Computed values

1. Al1 Co2 Ti1 in #123: r2SCAN (remark: doubtful: differences from other cells or methods may come from unequal k-meshes, smearings or other settings) modulus of rigidity (Hill average) 72.05 GPa, polycrystalline Young's modulus (Hill) 192.6 GPa, elastic stiffness c11 241.4 GPa, elastic stiffness c12 204.5 GPa, elastic stiffness c13 137.9 GPa, elastic stiffness c33 320.1 GPa
2. La2 Li1 O6 Ru1 in #12: HSE06 enthalpy of formation -2.59 eV atom⁻¹